Calculated properties

According to DFT-r2SCAN, the LiNbWO₆(110) surface (P4̄2₁m) (top layer O, then 2 O, from the bulk band edges) has an E_vac − E_VBM of 7.7 eV. According to DFT-HSE06, the Ba₄Sn₃O₁₀(001) surface (I4/mmm) (top layer O, then Ba, from the bulk band edges) has an E_vac − E_VBM of 4.8 eV. At the DFT-HSE06 level, the (001) surface of stannite Cu2HgGeS4 (I-42m) (ending in half a plane of Cu over 2 S, from the bulk band edges) shows an E_vac − E_VBM of 5.4 eV. According to DFT-HSE06, the Cs₃SmP₂S₈(100) surface (P2₁/c) (top layer Cs, then S, from the bulk band edges) (remark: 4f levels left out) has an E_vac − E_VBM of 4.9 eV.